Simulation summary

Task: estimate the r2SCAN result for a N_B-H_i pair in h-BN (at the measured lattice, charge 0, Cs symmetry, atom: the defect's H, with 1 N as neighbours).
Answer: H···A distance (A = nearest acceptor faced by N–H, here N) 2.01 angstrom, nitrogen–nitrogen distance from the donor to the closest acceptor that its N–H bond points towards 2.4 angstrom and N–H···N bond angle for the closest acceptor that N–H points towards 100 deg

Task: estimate the HSE06 band edges on the r2SCAN+rVV10 line-up result for a shorted thin-film capacitor of wurtzite-structured ZnO(0001) with Ti-terminated TiN(111) as top and bottom electrodes (film: 8 cation layers, single domain, electrodes: rock-salt TiN strained to film) (remark: this method missed its lab check; an interface reacted; sensitive to the k-mesh; carriers spilled into the film in r2SCAN+rVV10, so barriers and fields reflect a pinned band edge, not the interface).
Answer: electron Schottky barrier height with polarization pointing away from the interface -0.78 eV, Schottky barrier for electrons Φ_Bn (P toward the contact) -0.27 eV, hole Schottky barrier height with polarization pointing away from the interface 3.32 eV and hole Schottky barrier height with polarization pointing toward the interface 2.82 eV

Q: What does r2SCAN with semicore states give for an O atom (bonded to 3 Ga at 1.83 to 1.89 Å) (the lower in coupling of 2 such) in amorphous ternary oxide containing gallium and zinc in a mole ratio of 5 to 1 (defect-free quenched configuration #8) (remark: such values missed their lab check; a learned potential made the glass)?
A: The ¹⁷O quadrupolar coupling constant C_Q is 6.14 MHz.

Q: What does r2SCAN give for a Zn atom (bonded to 5 O; 3.46 Å from the defect) at interstitial H (charge -1; as H on metal; nearest metals Ga at 1.6 Å, Zn at 2.3 Å, Zn at 2.4 Å, Ga at 2.7 Å and Zn at 3.1 Å) in amorphous oxide with a metal composition of In:Ga:Zn = 1:3:2 (remark: such values missed their lab check; a learned potential made the glass; usually not the lowest form at this charge)?
A: The ⁶⁷Zn quadrupole coupling constant (C_Q) is -18.7 MHz and the electric field gradient asymmetry parameter is 0.87.

Q: What does r2SCAN+rVV10//rev-vdW-DF2 give for SiH2I2* → SiHI2* + H* on δ-Ni2Si(100) (axes b < a < c), Ni termination, 22.9 Ni per nm² precoverage (surface cell area 1.05 nm²) (remark: the same calculation in rev-vdW-DF2 missed its lab check on clean surfaces' barriers; may include the slab's own magnetism; an adsorbed state may be short-lived; the saddle is mainly another motion than the bond's breaking; further bonds break past the saddle)?
A: The activation energy of the reverse reaction from the separately adsorbed products is 2.07 eV.

Task: estimate the r2SCAN with a full core hole result for an O atom (neighbours Ga at 1.82 Å (which has 5 O), Ga at 1.97 Å (5 O), In at 2.09 Å (5 O)) in amorphous ternary oxide containing indium and gallium in a mole ratio of 1 to 2 (defect-free quenched configuration #5, spectral broadening 1 eV, measured ZnO peak used as the energy calibration standard) (remark: not checked against measurements; a learned potential made the glass).
Answer: O K-edge XANES peak height (absolute cross section, peak 1 of 2) 0.78 Mb and peak absorption cross section at the oxygen K edge (2nd peak out of 2) 0.95 Mb

Q: What does HSE06 ΔSCF on r2SCAN+rVV10 geometries give for an N atom (bonded to 2 C and Ta; one of 3 alike) of intact adsorbed Ta(NtBu)(NEt2)3 on a-Al2O3 (7.2 OH/nm²) (θ = 0.45 nm⁻²) (remark: not checked against measurements; one small patch, and a learned potential made the glass; the surface is metastable, as it has a lower form; at best metastable, as a reacted form is lower)?
A: The N 1s core-electron binding-energy shift compared with N bonded to 2 C and Ta in isolated gas-phase Ta(NtBu)(NEt2)3 is -0.65 eV.

Q: What does r2SCAN with half a core hole give for an O atom (neighbours Ga at 1.85 Å (which has 4 O), Ga at 1.97 Å (5 O), In at 2.07 Å (4 O)) in amorphous ternary oxide containing indium and gallium in a mole ratio of 1 to 5 (defect-free quenched configuration #7, spectral broadening 1 eV, measured ZnO peak used as the energy calibration standard) (remark: such values missed their lab check; a learned potential made the glass)?
A: The O K-edge XANES onset energy at σ = 0.25 Mb is 531.69 eV, the centroid energy of the O K-edge absorption spectrum between 528 and 548 eV is 538.96 eV, the location of the 1st of 2 maxima in the O K-edge absorption cross-section is 535.0 eV and the position of the 2nd of 2 oxygen K-edge absorption peaks is 539.4 eV.